Simulation summary

The band of the skeletal bend at N bonded to two C and Si (mixed with the skeletal bend at Si bonded to two C, N and O; one mode per cell) at the reacting site after the step O-H* + SiMe2(NMe2)2 → O-SiMe2(NMe2)* + HNMe2 on alpha-cristobalite SiO2 (101) surface carrying 4.9 × 10¹⁴ single silanols/cm² (slab model with a cell area of 1.6 nm²) was studied in rev-vdW-DF2 (remark: not checked against measurements; the product may have lower forms; less sure, as it couples to atoms that were held), where its infrared intensity (per cell, field normal to the surface) equals 45 km/mol.

Within PBEsol, the band of the antisymmetric Si-Cl stretch of Cl bonded to Si (2 modes per cell) at the reacting site after the step SiCl2(g) + Cl* → SiCl3* (at a surface Si atom) on Si(001)-(2×1):Cl surface (slab model with a cell area of 2.4 nm²) (remark: not checked against measurements; the product may have lower forms; rough, from few k-points) is found to have an infrared intensity (per cell, summed over both in-plane directions) of 220 km/mol.

The band of the C-H stretch of CH bonded to two C (the lower in wavenumber of 2 such; 2 modes per cell) at the reacting site after the step O-H* + Hf(MeCp)2Me(OMe) → O-Hf(MeCp)2(OMe)* + CH4 on surface-hydroxylated α-Al2O3(0001) with bridge-bonded OH at an areal density of 15.3 nm⁻² (slab model with a cell area of 1.4 nm²) was studied in PBEsol (remark: not checked against measurements; the product may have lower forms), where its infrared intensity (per cell, field normal to the surface) equals 6.0 km/mol.

Within r2SCAN+rVV10, the band of the bend of NH bonded to two Si (one mode per cell) at the reacting site before the step N-H* + SiH3(NiPr2) → N-SiH3* + HNiPr2 on β-Si3N4(0001) with 6.0 NH2/nm² and 6.0 NH/nm² (slab model with a cell area of 1.5 nm²) (remark: not checked against measurements) is found to have an infrared intensity (per cell, field normal to the surface) of 11 km/mol.